Calculated properties

Task: estimate the r²SCAN result for TlCuZrSe₃ (thallium copper zirconium selenide) (Cmcm, orthorhombic).
Answer: density 6.84 g/cm³, energy above competing phases -19 meV/atom and cohesive energy 4.24 eV/atom